r²SCAN gives YCrC₂ [P6₃/mmc] a bulk modulus of 158 GPa.